Calculated properties

When Hf2TaSe4Te2 (space group No. 156) (+1% strain applied along the [1-100] axis) is calculated with r2SCAN+D3(BJ), the lowest zone-centre optic mode frequency (negative when imaginary) is 17.58 cm⁻¹. When Lu6NbO12 (space group No. 148) is calculated with DFT-PBEsol, the lowest zone-centre optic mode frequency (negative when imaginary) is 84.79 cm⁻¹. We ran rVV10 on NiCoS2 (space group No. 115) (remark: not the ground state) and found that its lowest zone-centre optic mode frequency (negative when imaginary) is 143.7 cm⁻¹. We ran DFT-PBEsol on SnNiSb (space group No. 216) and found that its lowest zone-centre optic mode frequency (negative when imaginary) is 125.6 cm⁻¹. We ran DFT-r2SCAN on cubic InN (under biaxial strain of +1.6% in the (001) plane, other dimensions fixed) and found that its lowest zone-centre optic mode frequency (negative when imaginary) is 430.5 cm⁻¹. When Ba3HfZr2O9 (space group P-3m1) (+2.25% shear strain between [0001] and [11-20]) is calculated with DFT-PBEsol, the lowest zone-centre optic mode frequency (negative when imaginary) is 79.95 cm⁻¹. We ran DFT-PBEsol on AlB3NAs3 (space group Pm) and found that its lowest zone-centre optic mode frequency (negative when imaginary) is -181.6 cm⁻¹. We ran DFT-PBEsol on Cu2GeS2Te (space group Imm2) and found that its lowest zone-centre optic mode frequency (negative when imaginary) is 66.60 cm⁻¹.